Formula	Case	Functional	Remark	Quadrupole coupling C_Q of ⁶⁷Zn [MHz]
a-In-Zn-O (cation ratio In:Zn = 1:2)	Zn atom (bonded to 4 O; 3.69 Å from the defect) at an O vacancy with one H 2.9 Å away (charge -1; as H on metal; the missing O was bonded to 4 Zn; the metals nearest to the vacant site are Zn at 1.5 Å, Zn at 1.6 Å, Zn at 1.8 Å, Zn at 2.3 Å and Zn at 3.2 Å)	HSE06 on r2SCAN geometries	such values missed their lab check; a learned potential made the glass; it may ionize in a larger cell; metals trap two of the electrons, and in HSE06 such forms are almost never as stable as charge +1	-21.7
a-Ga-Zn-O (cation ratio Ga:Zn = 1:5)	Zn atom (bonded to 4 O; to 5 O without the defect; 3.42 Å from the defect) at interstitial H (charge -1; as a hydroxyl; nearest metals Zn at 2.3 Å, Zn at 2.5 Å, Zn at 2.8 Å, Zn at 3.0 Å and Zn at 3.4 Å)	LAK on r2SCAN geometries	such values missed their lab check; a learned potential made the glass; metals trap two of the electrons, and in HSE06 such forms are almost never as stable as charge +1; includes a lasting rearrangement of the glass	-20.3